Calculated properties

According to transition-state theory on r²SCAN+rVV10, the reaction H(g) + Cl* → HCl(g) (abstraction by a radical) at a surface Si atom on Cl-terminated Si(001)-(2×1) (2.36 nm² cell) (remark: this method missed its lab check on barriers) has a common logarithm of the barrier-crossing frequency per free site, in s⁻¹, from the gas at 1 Torr and 400 °C of 4.5, a common logarithm of the barrier-crossing frequency per free site, in s⁻¹, from the gas at 1 Torr and 600 °C of 4.9, a common logarithm of the barrier-crossing frequency per free site, in s⁻¹, from the gas at 1 Torr and 800 °C of 5.1 and a common logarithm of the barrier-crossing frequency per free site, in s⁻¹, from the gas at 1 Torr and 1000 °C of 5.3.
According to transition-state theory on rev-vdW-DF2//r²SCAN+rVV10, the etch step (*O)3SiCl + H2O(g) → (*O)2SiCl(OH) + *OH (H2O breaking the Si-O back bond) on hydroxylated (101) face of α-cristobalite (SiO2) bearing 4.9 Q³ silanols per nm² (1.63 nm² cell) (remark: r2SCAN+rVV10 missed its lab check on barriers; a higher saddle may lie on the way) has a log10 of the elementary-step rate per free surface site in s⁻¹ from the gas at p = 1 Torr and T = 25 °C of -14.7, a log10 of the elementary-step rate per free surface site in s⁻¹ from the gas at p = 1 Torr and T = 250 °C of -7.5, a log10 of the elementary-step rate per free surface site in s⁻¹ from the gas at p = 1 Torr and T = 600 °C of -3.6, a log₁₀ of the surface reaction rate constant k (s⁻¹) from the adsorbed state at 25 °C of -13.7, a log₁₀ of the surface reaction rate constant k (s⁻¹) from the adsorbed state at 250 °C of -2.7 and a log₁₀ of the surface reaction rate constant k (s⁻¹) from the adsorbed state at 600 °C of 3.1.